DFT results

## clean NiSi(010) (Pnma setting, b the shortest axis), surface Ni atom (bonded to 6 Si, and to Ru of the adsorbate; 1.2 Å below the adsorbate-free surface's top heavy atom) beside intact adsorbed RuO4, coverage 0.89 per nm²
r²SCAN on r²SCAN+rVV10 geometries results
remark: the thin slab distorts; the surface is metastable, as it has a lower form; partly dissociated, with a bond stretched by over 18%; at best metastable, as a reacted form is lower
initial-state Bader charge of Ni (no core hole): -0.37 e
Ni Bader charge (core-hole state, incl. hole charge): 0.00 e

## bare NiAl(110), surface Ni atom (bonded to 6 Al and 4 Ni, and to Si of the adsorbate; 0.2 Å below the adsorbate-free surface's top heavy atom) beside intact adsorbed SiF4, coverage 1.08 per nm²
r²SCAN on r²SCAN+rVV10 geometries results
remark: partly dissociated, with a bond stretched by over 18%
initial-state Bader charge of Ni (no core hole): -1.96 e
Ni Bader charge (core-hole state, incl. hole charge): -1.19 e